Calculated properties

According to r²SCAN, triclinic La4CoSi [P-1] has an elastic constant (C24) of 5.4 GPa, an elastic constant (C25) of -0.4 GPa, an elastic constant (C26) of 1.5 GPa, an elastic constant (C34) of 2.9 GPa, an elastic constant (C35) of -1.0 GPa and an elastic constant (C36) of 3.4 GPa.
According to r²SCAN, tetragonal K3MnH5 [I4/mcm] has an elastic constant (C11) of 28.2 GPa, an elastic constant (C12) of 7.0 GPa, an elastic constant (C13) of 11.5 GPa, an elastic constant (C33) of 33.9 GPa, an elastic constant (C44) of 14.5 GPa and an elastic constant (C66) of 11.0 GPa.
According to r²SCAN, tetragonal SrTiPt2Al [I-4m2] has an elastic constant (C11) of 128 GPa, an elastic constant (C12) of 91.0 GPa, an elastic constant (C13) of 90.4 GPa, an elastic constant (C33) of 150 GPa, an elastic constant (C44) of 37.3 GPa and an elastic constant (C66) of 41.1 GPa.
According to r²SCAN+U, monoclinic Na3Fe(CO3)(PO4) [P2_1/m] has an elastic constant (C46) of -0.5 GPa.
According to r²SCAN+rVV10, GaTeSe2 [P1] has an elastic constant (C44) of 17.4 GPa, an elastic constant (C55) of 14.4 GPa, an elastic constant (C66) of 8.0 GPa, an elastic constant (C14) of -2.1 GPa, an elastic constant (C15) of -3.6 GPa and an elastic constant (C16) of 0.6 GPa.
According to r²SCAN, orthorhombic Ni5CuAl6 [Cmmm] has an elastic constant (C44) of 130 GPa, an elastic constant (C55) of 131 GPa and an elastic constant (C66) of 41.7 GPa.
According to r²SCAN+rVV10, C3H6N8Na2O4 [P-1] has an elastic constant (C11) of 22.6 GPa, an elastic constant (C12) of 16.2 GPa, an elastic constant (C13) of 20.5 GPa, an elastic constant (C22) of 77.6 GPa, an elastic constant (C23) of 36.0 GPa and an elastic constant (C33) of 67.6 GPa.
At the r²SCAN+U level, triclinic AgMo3O4(PO4)3 [P-1] shows an elastic constant (C45) of 5.6 GPa, an elastic constant (C46) of 0.6 GPa and an elastic constant (C56) of 4.8 GPa.